DFT results

r2SCAN+D3(BJ)-ATM run on YGaO3 (space group R32) finished: formation energy per atom = -2.86 eV/atom
r2SCAN run on cadmium nitride (space group P63/mmc) finished: formation energy per atom = 0.46 eV/atom [lab value: Cd3N2 (Ia-3): formation enthalpy = 39.8 kcal/mol (298 K)]